First-principles data

compound  space group  case  functional  remark  result
Fe1 H6 Sr2 (111)  Fm$\bar{3}$m  12.9 Å film  PBEsol  doubtful  surface energy 0.54 J/m2
MoSi2-type Zr2Pd  I4/mmm  (100) surface, 5.0 Å film  WC  doubtful: the cell's symmetry or starting geometry may have kept it from a lower structure  work function 3.71 eV
AlB2-type molybdenum diboride (10$\bar{1}$1)  -  8.2 Å film  PBEsol  -  density of states within about 0.2 eV of the Fermi level 0.498 states/eV per atom
Pt1 S2 Se4 Sn2  Cm  -  PET-OMAD-S+D3(BJ) (machine-learned potential)  without LO-TO splitting  top optical phonon 293 cm-1